Simulation summary

PET-OMat-S (machine-learned potential) gives Cu₄HgSe₄Sn₂Te₄Zn in Amm2 a volume of 27.4 Å³ per atom. GLLB-SC predicts that HgS₄Sn₂Zn in Cm has a mean electron mass of 0.22 electron masses. hybrid DFT (HSE06) gives Bi₄Ir₄S₃Te in R3 a volume of 20.4 Å³ per atom. DFT (LDA) predicts that AlC₂PbSc₄ in P6̄m2 (remark: doubtful: it includes the strain energy of another functional's geometry) has an energy of formation of -0.58 eV per atom. PBEsol+DMFT predicts that Al₄Fe₇Sn in P3̄m1 has a largest lasting moment of a d shell in the paramagnet of 1.691 μB and a largest instantaneous moment of a d shell of 2.281 μB. LAK predicts that Fe₆GeO₈ in Fm3̄m (P = 6 GPa) has a net moment of 1.11 μB per atom. PET-MAD-S 1.6 (machine-learned potential) predicts that AuCuY₂ in Fm3̄m has a volume of 22.1 Å³ per atom. CHGNet 0.3.0 (machine-learned potential) predicts that GeMg₂ in Pnma (biaxial ε∥ = -1.6%, (001) plane) has an energy relative to the unstrained cell of 2.145 meV/atom and a mean in-plane stress, positive in tension of -1.050 GPa.